With rev-vdW-DF2, we obtain for the reaction 1/2 [CoCl2]2(g) + Si2Cl6(g) → Co(s) + 2 SiCl4(g) (remark: this method missed its lab check, putting depositions too far uphill) a ΔE_elec of reaction of -2.29 eV, a ΔG_rxn (200 °C, each gas at 1 bar) of -2.34 eV, a ΔG_rxn (300 °C, each gas at 1 bar) of -2.35 eV and a ΔG_rxn (400 °C, each gas at 1 bar) of -2.35 eV. With RPBE//rev-vdW-DF2, we obtain for the reaction NiCl2(g) + SiH(CH3)3(g) → Ni(s) + SiCl(CH3)3(g) + HCl(g) (remark: this method missed its lab check, putting depositions too far uphill) a ΔE_elec of reaction of -1.85 eV, a ΔG_rxn (200 °C, each gas at 1 bar) of -1.65 eV, a ΔG_rxn (300 °C, each gas at 1 bar) of -1.60 eV and a ΔG_rxn (400 °C, each gas at 1 bar) of -1.56 eV. Calculations on the reaction 2 Ni(dmap)2(g) + SiHCl3(g) + H2(g) → Ni2Si(s) + 2 Hdmap(g) + 2 CH3N(CH3)CH2C(CH3)O(g) + 3 HCl(g) (Hdmap: 1-dimethylamino-2-propanol, dmap: 1-dimethylamino-2-propoxide) with rev-vdW-DF2 (remark: this method missed its lab check, putting depositions too far uphill) yield a ΔE_elec of reaction of 0.82 eV, a ΔG_rxn (200 °C, each gas at 1 bar) of -2.38 eV, a ΔG_rxn (300 °C, each gas at 1 bar) of -3.01 eV and a ΔG_rxn (400 °C, each gas at 1 bar) of -3.64 eV. With r2SCAN+rVV10//rev-vdW-DF2, we obtain for the reaction MoF6(g) + 4 SiH3N(CH3)2(g) → MoSi2(s) + 2 SiHF3(g) + 4 HN(CH3)2(g) + 3 H2(g) (remark: this method missed its lab check, putting depositions too far uphill) a ΔE_elec of reaction of -7.57 eV, a ΔG_rxn (200 °C, each gas at 1 bar) of -9.57 eV, a ΔG_rxn (300 °C, each gas at 1 bar) of -10.02 eV and a ΔG_rxn (400 °C, each gas at 1 bar) of -10.46 eV. With r2SCAN+rVV10//rev-vdW-DF2, we obtain for the gas–solid reaction PtF6(g) + 3 (CH3)3CNH2(g) → Pt(s) + 3 CH3C(CH2)NH2(g) + 3/2 C2H4(g) + 6 HF(g), written per PtF6 molecule (remark: this method missed its lab check, putting depositions too far uphill) a ΔE_elec of reaction of -2.71 eV, a ΔG_rxn (200 °C, each gas at 1 bar) of -7.85 eV, a ΔG_rxn (300 °C, each gas at 1 bar) of -8.84 eV and a ΔG_rxn (400 °C, each gas at 1 bar) of -9.82 eV. Calculations on the reaction Ni(iPr-dad)2(g) + 1/2 Si2Cl6(g) + 7/2 H2(g) → NiSi(s) + 4 CH3CCH(g) + 2 C2H4(g) + 3 HCl(g) + 4 NH3(g) (iPr-dad: 1,4-diisopropyl-1,4-diazabutadiene) with r2SCAN+rVV10//rev-vdW-DF2 (remark: this method missed its lab check, putting depositions too far uphill) yield a ΔE_elec of reaction of 9.90 eV, a ΔG_rxn (200 °C, each gas at 1 bar) of 2.72 eV, a ΔG_rxn (300 °C, each gas at 1 bar) of 1.29 eV and a ΔG_rxn (400 °C, each gas at 1 bar) of -0.11 eV. Calculations on the reaction 2 Ru(Me-amd)2(CO)2(g) + 3 SiH3CH3(g) → Ru2Si3(s) + 4 CH3NCCH2(g) + 3/2 C2H2(g) + 4 HCN(g) + 4 CO(g) + 27/2 H2(g) (Me-amd: N,N'-dimethylacetamidinate) with optB88-vdW//rev-vdW-DF2 (remark: this method missed its lab check, putting depositions too far uphill) yield a ΔE_elec of reaction of 20.46 eV, a ΔG_rxn (200 °C, each gas at 1 bar) of 3.20 eV, a ΔG_rxn (300 °C, each gas at 1 bar) of 0.22 eV and a ΔG_rxn (400 °C, each gas at 1 bar) of -2.78 eV. Calculations on the reaction Sc(Me-amd)Cp2(g) + 25/4 [AlH(CH3)2]2(g) → Al3Sc(s) + 2 AlCp(g) + 15/2 Al(CH3)3(g) + C2H4(g) + 2 HCN(g) + 13/2 H2(g) + 5/2 CH4(g) (Me-amd: N,N'-dimethylacetamidinate) with r2SCAN+rVV10//rev-vdW-DF2 (remark: this method missed its lab check, putting depositions too far uphill) yield a ΔE_elec of reaction of 11.79 eV, a ΔG_rxn (200 °C, each gas at 1 bar) of 1.50 eV, a ΔG_rxn (300 °C, each gas at 1 bar) of -0.45 eV and a ΔG_rxn (400 °C, each gas at 1 bar) of -2.38 eV. Calculations on the conversion of gaseous WCl6 + B2H6 into solid W and gaseous 2 BCl3 + 3 H2 with RPBE//rev-vdW-DF2 (remark: this method missed its lab check, putting depositions too far uphill) yield a ΔE_elec of reaction of -1.58 eV, a ΔG_rxn (200 °C, each gas at 1 bar) of -3.79 eV, a ΔG_rxn (300 °C, each gas at 1 bar) of -4.16 eV and a ΔG_rxn (400 °C, each gas at 1 bar) of -4.55 eV. Calculations on the reaction Co(acac)2(g) + 2 SiH2I2(g) → CoSi2(s) + 3/2 CH3CCC(CH3)O(g) + 5/2 CO(g) + 5/2 H2(g) + 4 HI(g) (acac: acetylacetonate) with rev-vdW-DF2 (remark: this method missed its lab check, putting depositions too far uphill) yield a ΔE_elec of reaction of 7.57 eV, a ΔG_rxn (200 °C, each gas at 1 bar) of 1.36 eV, a ΔG_rxn (300 °C, each gas at 1 bar) of 0.27 eV and a ΔG_rxn (400 °C, each gas at 1 bar) of -0.83 eV. With RPBE//rev-vdW-DF2, we obtain for the reaction Ni(iPr-dad)2(g) + 3/4 [AlH(CH3)2]2(g) → NiAl(s) + 1/2 Al(CH3)3(g) + 4 CH3CH(CH3)NCH2(g) + 1/2 CH3CCH(g) (iPr-dad: 1,4-diisopropyl-1,4-diazabutadiene) (remark: this method missed its lab check, putting depositions too far uphill) a ΔE_elec of reaction of 0.04 eV, a ΔG_rxn (200 °C, each gas at 1 bar) of -2.88 eV, a ΔG_rxn (300 °C, each gas at 1 bar) of -3.46 eV and a ΔG_rxn (400 °C, each gas at 1 bar) of -4.03 eV. Calculations on the reaction 5/3 Ni2Al3(s) + NiCl2(g) → 13/3 NiAl(s) + 1/3 [AlCl3]2(g) with optB88-vdW//rev-vdW-DF2 (remark: this method missed its lab check, putting depositions too far uphill) yield a ΔE_elec of reaction of -4.19 eV, a ΔG_rxn (200 °C, each gas at 1 bar) of -3.68 eV, a ΔG_rxn (300 °C, each gas at 1 bar) of -3.57 eV and a ΔG_rxn (400 °C, each gas at 1 bar) of -3.47 eV. Calculations on the reaction 5 Ti(CH3)2Cp2(g) + 9 SiH2I2(g) → Ti5Si3(s) + 10 CpH(g) + 6 SiHI3(g) + 5 C2H4(g) + 6 H2(g) with rev-vdW-DF2 (remark: this method missed its lab check, putting depositions too far uphill) yield a ΔE_elec of reaction of 7.60 eV, a ΔG_rxn (200 °C, each gas at 1 bar) of -1.68 eV, a ΔG_rxn (300 °C, each gas at 1 bar) of -3.46 eV and a ΔG_rxn (400 °C, each gas at 1 bar) of -5.22 eV. Calculations on the reaction Ru(dmpd)2(g) + 13 O3(g) → Ru(s) + 14 CO2(g) + 11 H2O(g) (dmpd: 2,4-dimethylpentadienyl) with RPBE//rev-vdW-DF2 (remark: this method missed its lab check, putting depositions too far uphill) yield a ΔE_elec of reaction of -99.28 eV, a ΔG_rxn (200 °C, each gas at 1 bar) of -106.22 eV, a ΔG_rxn (300 °C, each gas at 1 bar) of -107.78 eV and a ΔG_rxn (400 °C, each gas at 1 bar) of -109.31 eV. Calculations on the reaction Ir(hfac)(CO)2(g) + HCOOH(g) → Ir(s) + 2 CF3CHO(g) + 4 CO(g) + 1/2 H2(g) (hfac: hexafluoroacetylacetonate) with rev-vdW-DF2 (remark: this method missed its lab check, putting depositions too far uphill) yield a ΔE_elec of reaction of 4.47 eV, a ΔG_rxn (200 °C, each gas at 1 bar) of 0.52 eV, a ΔG_rxn (300 °C, each gas at 1 bar) of -0.21 eV and a ΔG_rxn (400 °C, each gas at 1 bar) of -0.93 eV. Calculations on the reaction Ti(N(CH3)2)3Cp(g) + 1/2 Si2Cl6(g) → TiSi(s) + 4 C2H4(g) + 3 HCN(g) + 1/2 H2(g) + 3 HCl(g) with r2SCAN+rVV10//rev-vdW-DF2 (remark: this method missed its lab check, putting depositions too far uphill) yield a ΔE_elec of reaction of 11.18 eV, a ΔG_rxn (200 °C, each gas at 1 bar) of 3.73 eV, a ΔG_rxn (300 °C, each gas at 1 bar) of 2.37 eV and a ΔG_rxn (400 °C, each gas at 1 bar) of 1.02 eV. Calculations on the reaction 2 Ti(N(CH3)2)2Cl2(g) + 2 SiH4(g) → TiSi2(s) + TiCl4(g) + 4 CH3NCH2(g) + 6 H2(g) with r2SCAN+rVV10//rev-vdW-DF2 (remark: this method missed its lab check, putting depositions too far uphill) yield a ΔE_elec of reaction of 6.26 eV, a ΔG_rxn (200 °C, each gas at 1 bar) of 1.26 eV, a ΔG_rxn (300 °C, each gas at 1 bar) of 0.39 eV and a ΔG_rxn (400 °C, each gas at 1 bar) of -0.49 eV. With r2SCAN+rVV10//rev-vdW-DF2, we obtain for the reaction 5 MoH2Cp2(g) + 3 SiH4(g) → Mo5Si3(s) + 10 CpH(g) + 6 H2(g) (remark: this method missed its lab check, putting depositions too far uphill) a ΔE_elec of reaction of -2.08 eV, a ΔG_rxn (200 °C, each gas at 1 bar) of -7.61 eV, a ΔG_rxn (300 °C, each gas at 1 bar) of -8.80 eV and a ΔG_rxn (400 °C, each gas at 1 bar) of -9.97 eV. With optB88-vdW//rev-vdW-DF2, we obtain for the reaction ZrCpCl3(g) + 2 SiH3N(CH3)2(g) → ZrSi2(s) + CpH(g) + 2 CH3NCH2(g) + 2 H2(g) + 3 HCl(g) (remark: this method missed its lab check, putting depositions too far uphill) a ΔE_elec of reaction of 6.65 eV, a ΔG_rxn (200 °C, each gas at 1 bar) of 3.24 eV, a ΔG_rxn (300 °C, each gas at 1 bar) of 2.62 eV and a ΔG_rxn (400 °C, each gas at 1 bar) of 1.99 eV. With rev-vdW-DF2, we obtain for the reaction 2 Ni(dmap)2(g) + 13 AlH(CH3)2(g) → Ni2Al3(s) + 4 Al(dmap)(CH3)2(g) + 6 Al(CH3)3(g) + 13/2 H2(g) (dmap: 1-dimethylamino-2-propoxide) (remark: this method missed its lab check, putting depositions too far uphill) a ΔE_elec of reaction of -17.12 eV, a ΔG_rxn (200 °C, each gas at 1 bar) of -16.07 eV, a ΔG_rxn (300 °C, each gas at 1 bar) of -15.93 eV and a ΔG_rxn (400 °C, each gas at 1 bar) of -15.79 eV. Calculations on the reaction Ti(C6H6)2(g) + (CH3)2NNH2(g) → TiN(s) + 2 C6H6(g) + HN(CH3)2(g) + 1/2 H2(g) with rev-vdW-DF2 (remark: this method missed its lab check, putting depositions too far uphill) yield a ΔE_elec of reaction of -4.36 eV, a ΔG_rxn (200 °C, each gas at 1 bar) of -5.41 eV, a ΔG_rxn (300 °C, each gas at 1 bar) of -5.60 eV and a ΔG_rxn (400 °C, each gas at 1 bar) of -5.79 eV. With r2SCAN+rVV10//rev-vdW-DF2, we obtain for the reaction 1/2 [Cu(iPr-amd)]2(g) + 7/6 AlCl3(g) → Cu(s) + 7/6 AlCl(g) + CH3CH(CH3)NCHCH3(g) + 2/3 CH2CCH2(g) + HCN(g) + 7/3 HCl(g) (iPr-amd: N,N'-diisopropylacetamidinate) (remark: this method missed its lab check, putting depositions too far uphill) a ΔE_elec of reaction of 8.29 eV, a ΔG_rxn (200 °C, each gas at 1 bar) of 4.35 eV, a ΔG_rxn (300 °C, each gas at 1 bar) of 3.64 eV and a ΔG_rxn (400 °C, each gas at 1 bar) of 2.92 eV. With RPBE//rev-vdW-DF2, we obtain for the reaction 3 HfCl4(g) + 4 NH3(g) → Hf3N4(s) + 12 HCl(g) (remark: this method missed its lab check, putting depositions too far uphill) a ΔE_elec of reaction of 10.74 eV, a ΔG_rxn (200 °C, each gas at 1 bar) of 7.10 eV, a ΔG_rxn (300 °C, each gas at 1 bar) of 6.59 eV and a ΔG_rxn (400 °C, each gas at 1 bar) of 6.06 eV. Calculations on the reaction Rh(hfac)(CO)2(g) + AlH3(N(CH3)3)(g) → Rh(s) + AlH2(hfac)(g) + N(CH3)3(g) + 2 CO(g) + 1/2 H2(g) (hfac: hexafluoroacetylacetonate) with rev-vdW-DF2 (remark: this method missed its lab check, putting depositions too far uphill) yield a ΔE_elec of reaction of 0.22 eV, a ΔG_rxn (200 °C, each gas at 1 bar) of -1.64 eV, a ΔG_rxn (300 °C, each gas at 1 bar) of -1.99 eV and a ΔG_rxn (400 °C, each gas at 1 bar) of -2.34 eV. With RPBE//rev-vdW-DF2, we obtain for the reaction Mo5Si3(s) + MoBr4(g) → 2 Mo3Si(s) + SiBr4(g) (remark: this method missed its lab check, putting depositions too far uphill) a ΔE_elec of reaction of -1.00 eV, a ΔG_rxn (200 °C, each gas at 1 bar) of -0.79 eV, a ΔG_rxn (300 °C, each gas at 1 bar) of -0.75 eV and a ΔG_rxn (400 °C, each gas at 1 bar) of -0.70 eV. Calculations on the reaction MoCp2Cl2(g) + 5/4 H2O(g) → Mo(s) + 7/4 CpH(g) + 5/4 CO(g) + 2 HCl(g) with r2SCAN+rVV10//rev-vdW-DF2 (remark: this method missed its lab check, putting depositions too far uphill) yield a ΔE_elec of reaction of 3.51 eV, a ΔG_rxn (200 °C, each gas at 1 bar) of 1.04 eV, a ΔG_rxn (300 °C, each gas at 1 bar) of 0.60 eV and a ΔG_rxn (400 °C, each gas at 1 bar) of 0.16 eV. With optB88-vdW//rev-vdW-DF2, we obtain for Nb(CH3)3Cl2(g) + 9/4 SiH3CH3(g) → NbSi2(s) + 1/4 SiCl2(g) + 21/4 CH4(g) + 3/2 HCl(g) (remark: this method missed its lab check, putting depositions too far uphill) a ΔE_elec of reaction of -3.23 eV, a ΔG_rxn (200 °C, each gas at 1 bar) of -4.70 eV, a ΔG_rxn (300 °C, each gas at 1 bar) of -5.06 eV and a ΔG_rxn (400 °C, each gas at 1 bar) of -5.40 eV. Calculations on the reaction Sc(acac)3(g) + SiH4(g) → ScSi(s) + 9/4 CH3C(O)CHCCH2(g) + 15/4 CO(g) + 23/4 H2(g) (acac: acetylacetonate) with optB88-vdW//rev-vdW-DF2 (remark: this method missed its lab check, putting depositions too far uphill) yield a ΔE_elec of reaction of 14.70 eV, a ΔG_rxn (200 °C, each gas at 1 bar) of 6.49 eV, a ΔG_rxn (300 °C, each gas at 1 bar) of 5.05 eV and a ΔG_rxn (400 °C, each gas at 1 bar) of 3.60 eV. Calculations on the reaction 5 ScCp3(g) + 3 SiCl4(g) + 27/2 H2(g) → Sc5Si3(s) + 15 CpH(g) + 12 HCl(g) with RPBE//rev-vdW-DF2 (remark: this method missed its lab check, putting depositions too far uphill) yield a ΔE_elec of reaction of 14.35 eV, a ΔG_rxn (200 °C, each gas at 1 bar) of 9.05 eV, a ΔG_rxn (300 °C, each gas at 1 bar) of 7.81 eV and a ΔG_rxn (400 °C, each gas at 1 bar) of 6.64 eV. With r2SCAN+rVV10//rev-vdW-DF2, we obtain for the reaction HfBr4(g) + 3/2 (CH3)3CNH2(g) → HfN(s) + CH3C(CH2)CH3(g) + 1/2 CH3C(CH3)NH(g) + 1/4 C2H4(g) + 4 HBr(g) (remark: this method missed its lab check, putting depositions too far uphill) a ΔE_elec of reaction of 4.64 eV, a ΔG_rxn (200 °C, each gas at 1 bar) of 1.92 eV, a ΔG_rxn (300 °C, each gas at 1 bar) of 1.47 eV and a ΔG_rxn (400 °C, each gas at 1 bar) of 1.03 eV. Calculations on the reaction RuCp2(g) + 5/2 AlH(CH3)2(g) → RuAl(s) + 3/2 Al(CH3)3(g) + 7/2 CH3CCH(g) with r2SCAN+rVV10//rev-vdW-DF2 (remark: this method missed its lab check, putting depositions too far uphill) yield a ΔE_elec of reaction of 2.22 eV, a ΔG_rxn (200 °C, each gas at 1 bar) of 0.83 eV, a ΔG_rxn (300 °C, each gas at 1 bar) of 0.52 eV and a ΔG_rxn (400 °C, each gas at 1 bar) of 0.22 eV. Calculations on the reaction 4 Ti(CH3)Cl3(g) + Al(CH3)3(g) → TiAl(s) + 3 TiCl4(g) + 7 CH3(g) with RPBE//rev-vdW-DF2 (remark: this method missed its lab check, putting depositions too far uphill) yield a ΔE_elec of reaction of 10.98 eV, a ΔG_rxn (200 °C, each gas at 1 bar) of 7.46 eV, a ΔG_rxn (300 °C, each gas at 1 bar) of 6.84 eV and a ΔG_rxn (400 °C, each gas at 1 bar) of 6.24 eV.